Simulation summary

We ran r2SCAN on SiO2 (silicon(IV) oxide) (space group P3121) (α-quartz structure, in shear on (10-11) along [-12-10], other stresses relaxed) (remark: the indices depend on the axes' setting, which may be turned 180° about c from the usual one) and found that its distance between the Si-O neighbours that the load stretches most (at 17.5% shear strain) is 1.642 Å, its distance between the Si-O neighbours that the load stretches most (at 21% shear strain) is 1.650 Å, its distance between the Si-O neighbours that the load stretches most (at 24.5% shear strain) is 1.659 Å, its distance between the Si-O neighbours that the load stretches most (at 28% shear strain) is 1.668 Å, its distance between the Si-O neighbours that the load stretches most (at 31.5% shear strain) is 1.675 Å and its distance between the Si-O neighbours that the load stretches most (at 33.2% shear strain) is 1.678 Å.